At the DFT-r2SCAN level, Sr3In3Al2 in C2/m shows a ρλ figure of merit along the worst transport axis of 29.6 ×10⁻¹⁶ Ω m². At the DFT-r2SCAN level, Pd5CuAu6 in Immm shows a ρλ figure of merit along the worst transport axis of 13.1 ×10⁻¹⁶ Ω m². At the DFT-r2SCAN level, Sr3AlTi2O9 in P-3m1 shows a ρλ figure of merit along the worst transport axis of 38.3 ×10⁻¹⁶ Ω m² and a transport spin polarisation of -91 %. At the DFT-r2SCAN level, Au4Sn3Bi in Cmmm shows a ρλ figure of merit along the worst transport axis of 9.01 ×10⁻¹⁶ Ω m². At the r2SCAN+rVV10 level, Sr8NiAg2 in C2/m shows a ρλ figure of merit along the worst transport axis of 58.0 ×10⁻¹⁶ Ω m² and a transport spin polarisation of -39 %. At the r2SCAN+rVV10 level, Co5PdTe12 in C2/m shows a ρλ figure of merit along the worst transport axis of 96.1 ×10⁻¹⁶ Ω m². According to DFT-r2SCAN, Ti3Pt4 in R-3 has a ρλ figure of merit along the worst transport axis of 26.1 ×10⁻¹⁶ Ω m². At the DFT-r2SCAN level, PrCr2B6 in Immm shows a ρλ figure of merit along the worst transport axis of 25.9 ×10⁻¹⁶ Ω m². At the DFT-r2SCAN level, Nb3W2Mo2 in P-1 shows a ρλ figure of merit along the worst transport axis of 9.03 ×10⁻¹⁶ Ω m². At the DFT-r2SCAN level, LaRh5Sb2 in Immm shows a ρλ figure of merit along the worst transport axis of 18.5 ×10⁻¹⁶ Ω m². According to DFT-r2SCAN, Zr5In3 in Cmmm has a ρλ figure of merit along the worst transport axis of 22.8 ×10⁻¹⁶ Ω m². According to DFT-r2SCAN, Am2Ge in P-62m has a ρλ figure of merit along the worst transport axis of 84.4 ×10⁻¹⁶ Ω m² and a transport spin polarisation of 38 %. According to DFT-r2SCAN, Ti5Ru4Ga in P4/mmm has a ρλ figure of merit along the worst transport axis of 43.1 ×10⁻¹⁶ Ω m². At the r2SCAN+rVV10 level, La4SiSbN in Cmcm shows a ρλ figure of merit along the worst transport axis of 55.8 ×10⁻¹⁶ Ω m² and a transport spin polarisation of 2 %. According to DFT-r2SCAN, Sc8NiAu2 in C2/m has a ρλ figure of merit along the worst transport axis of 88.3 ×10⁻¹⁶ Ω m² and a transport spin polarisation of 71 %. According to DFT-r2SCAN, Mn20Si12C in P2/m has a ρλ figure of merit along the worst transport axis of 32.2 ×10⁻¹⁶ Ω m² and a transport spin polarisation of 56 %.